Calculated properties

| Crystal | Space group | System | Method | Remark | Result |
|---|---|---|---|---|---|
| vacancy of Se in free-standing monolayer WSSe (Janus 2H) | - | - | r2SCAN+rVV10 + SOC | such values missed their lab check | trap level Et − Ev (0/−) 1.40 eV; trap depth Ec − Et (0/−) 0.18 eV; (0/-1) charge transition level relative to the vacuum level -4.02 eV |
| substitutional Cu on the Pt site in freestanding 1T-PtSe₂ monolayer | - | - | HSE06 hybrid DFT | a charge is only barely stable; such values missed their lab check | trap level Et − Ev (+/0) 0.01 eV; trap depth Ec − Et (+/0) 1.96 eV; (+1/0) charge transition level relative to the vacuum level -6.12 eV |
| InAl₇N₈ | No. 8 | substitutional chromium impurity at the aluminum site (Cr_Al), ordered alloy, Wyckoff position 4b, coordinated by 4 N at an average distance of 1.89 Å | r2SCAN with HSE06 band edges | less sure for a partly filled d or f shell; a charge may not be stable; an unsure finite-size correction; the host's gap may be too narrow; this method missed its lab check | trap level Et − Ev (3+/2+) 0.09 eV; trap depth Ec − Et (3+/2+) 4.44 eV |
| α-quartz germanium(IV) oxide | - | substitutional aluminum impurity at the germanium site (Al_Ge) | HSE06 hybrid DFT | the host's gap may be too narrow; not checked against measurements | trap level Et − Ev (0/−) 1.57 eV; trap depth Ec − Et (0/−) 4.29 eV |
| Sb adatom on a freestanding 1T-phase ZrSe₂ monolayer | - | - | HSE06 hybrid DFT | depends on the cell's size; such values missed their lab check | trap level Et − Ev (0/−) 1.07 eV; trap depth Ec − Et (0/−) 0.13 eV; (0/-1) charge transition level relative to the vacuum level -5.10 eV |
| interstitial W inside the layer in free-standing monolayer 2H-WTe2 | - | - | r2SCAN+rVV10 + SOC | such values missed their lab check | trap level Et − Ev (−/2−) 1.50 eV; trap depth Ec − Et (−/2−) -0.64 eV; (-1/-2) charge transition level relative to the vacuum level -3.09 eV |
| MgO | Fm-3m | Li on Mg's site next to a vacancy of Mg, in its lowest form at each charge | HSEsol | not checked against measurements | trap level Et − Ev (0/−) 1.41 eV; pressure coefficient of the (0/-1) transition level relative to the valence band maximum -13 meV/GPa; d[EC − ε(0/-1)]/dP 77 meV/GPa |
| zinc-blende InAs | F-43m | Ta on In's site | DD-RSH-CAM | spin-orbit coupling matters here, and is left out; less sure for a partly filled d or f shell; this method missed its lab check | trap level Et − Ev (2+/+) 0.33 eV; trap depth Ec − Et (2+/+) 0.20 eV |
| rutile SnO2 | P42/mnm | Ir on Sn's site | DD-RSH-CAM | spin-orbit coupling matters here, and is left out; less sure for a partly filled d or f shell; the host's gap may be too wide | trap level Et − Ev (2+/+) 0.94 eV; trap depth Ec − Et (2+/+) 3.20 eV; trap level Et − Ev (+/0) 2.46 eV; trap depth Ec − Et (+/0) 1.68 eV; trap level Et − Ev (0/−) 3.79 eV; trap depth Ec − Et (0/−) 0.35 eV |
| α-quartz silicon(IV) oxide | No. 154 | substitutional arsenic impurity at the oxygen site (As_O) | r2SCAN with HSE06 band edges | an unsure finite-size correction; the host's gap may be too narrow; this method missed its lab check | trap level Et − Ev (3+/2+) 1.10 eV; trap depth Ec − Et (3+/2+) 6.69 eV; trap level Et − Ev (2+/+) 2.20 eV; trap depth Ec − Et (2+/+) 5.59 eV |
| alpha-trisilicon tetranitride | No. 159 | aluminum at an interstitial site (Alᵢ) | DD-RSH-CAM | a lower state may be missing; a charge may not be stable; this method missed its lab check | trap level Et − Ev (2−/3−) 5.58 eV; trap depth Ec − Et (2−/3−) 1.68 eV |
| C-type yttrium sesquioxide | - | nitrogen-vacancy pair (N_O–V_O), lowest-energy configuration for each charge state | DD-r2SCAN | its two charges lie on unlike sites or axes; not checked against measurements | trap level Et − Ev (+/0) 4.15 eV; pressure coefficient of the (+1/0) transition level relative to the valence band maximum -3 meV/GPa; d[EC − ε(+1/0)]/dP 32 meV/GPa |
| substitutional As on the S site in freestanding 1T-ZrS₂ monolayer | - | - | dielectric-dependent range-separated hybrid r2SCAN | such values missed their lab check | trap level Et − Ev (2+/+) 1.05 eV; trap depth Ec − Et (2+/+) 1.80 eV; (+2/+1) charge transition level relative to the vacuum level -6.45 eV; trap level Et − Ev (+/−) 1.29 eV; trap depth Ec − Et (+/−) 1.57 eV; (+1/-1) charge transition level relative to the vacuum level -6.22 eV |
| polar orthorhombic hafnium(IV) oxide | No. 29 | substitutional palladium impurity at the hafnium site (Pd_Hf) | DD-RSH-CAM | less sure for a partly filled d or f shell | trap level Et − Ev (2−/3−) 4.75 eV; trap depth Ec − Et (2−/3−) 2.35 eV; trap level Et − Ev (3−/4−) 5.53 eV; trap depth Ec − Et (3−/4−) 1.58 eV |
| In₃AlAs₄ | No. 215 | substitutional sodium impurity at the indium site (Na_In), alloy with an ordered atomic arrangement | DD-RSH-CAM | spin-orbit coupling matters here, and is left out; may be too deep; a charge may not be stable; a less sure level | trap level Et − Ev (2+/0) 0.02 eV; trap depth Ec − Et (2+/0) 1.14 eV |
| 4H-carborundum | - | tungsten at an interstitial site (Wᵢ), total magnetization (μB): 1 for q = +1, 0 for q = 0 | HSE06 hybrid DFT | - | trap level Et − Ev (+/0) 1.96 eV; trap depth Ec − Et (+/0) 1.18 eV |
| InGaZnO₄ (indium gallium zinc oxide) | No. 10 | zinc-zinc pair (Zn_Ga–Zn_Ga), cation-ordered structure, lowest-energy configuration for each charge state | HSE06 hybrid DFT | not checked against measurements | trap level Et − Ev (+/0) 0.05 eV; pressure coefficient of the (+1/0) transition level relative to the valence band maximum -19 meV/GPa; d[EC − ε(+1/0)]/dP 42 meV/GPa |
| A-lanthanum sesquioxide | - | substitutional titanium impurity at the lanthanum site (Ti_La) | DD-RSH-CAM | less sure for a partly filled d or f shell; r2SCAN misplaces the host's 4f levels; a charge may not be stable; an unsure finite-size correction; the host's gap may be too wide; this method missed its lab check | trap level Et − Ev (4−/5−) 6.04 eV; trap depth Ec − Et (4−/5−) 0.24 eV |
| one additional Cu atom in an amorphous SiOₓ network with x = 1.75 | - | ground-state site in each structural model, averaged over models | DD-PBE0 on r2SCAN geometries | not checked against measurements; the glass is a bond-switching model | trap level Et − Ev (+/0) 5.04 eV; trap level Et − Ev (0/−) 5.23 eV |
| cuprite (red copper oxide) | - | substitutional silicon impurity at the oxygen site (Si_O) | r2SCAN with HSE06 band edges | spin-orbit coupling matters here, and is left out; a charge may not be stable; the carriers probably lie mostly on the host's atoms | trap level Et − Ev (0/−) 1.55 eV; trap depth Ec − Et (0/−) 0.48 eV; trap level Et − Ev (−/2−) 1.79 eV; trap depth Ec − Et (−/2−) 0.24 eV |
| substitutional Pd on the S site in freestanding 1T-SnS₂ monolayer | - | - | r2SCAN+rVV10 | such values missed their lab check | trap level Et − Ev (+/0) 0.37 eV; trap depth Ec − Et (+/0) 1.58 eV; (+1/0) charge transition level relative to the vacuum level -6.74 eV |
| bixbyite In2O3 | Ia-3 | Ba on In's site, on the 8a site with 6 O neighbours at a mean 2.18 Å | DD-RSH-CAM | a lower state may be missing; the host's gap may be too wide; this method missed its lab check | trap level Et − Ev (3+/+) 1.38 eV; trap depth Ec − Et (3+/+) 2.30 eV |
| lateral Se divacancy within one Se sublayer of unsupported monolayer 2H-MoSe₂ | - | - | r2SCAN+rVV10 | the carrier is lower when delocalised; such values missed their lab check | trap level Et − Ev (+/0) -0.46 eV; trap depth Ec − Et (+/0) 2.04 eV; (+1/0) charge transition level relative to the vacuum level -6.04 eV |
| trigonal yttrium oxide fluoride | - | substitutional molybdenum impurity at the yttrium site (Mo_Y) | DD-RSH-CAM | less sure for a partly filled d or f shell; a charge may not be stable; the carriers may be the host's own; the host's gap may be too wide | trap level Et − Ev (2−/3−) 8.11 eV; trap depth Ec − Et (2−/3−) 0.42 eV; trap level Et − Ev (3−/4−) 8.18 eV; trap depth Ec − Et (3−/4−) 0.35 eV |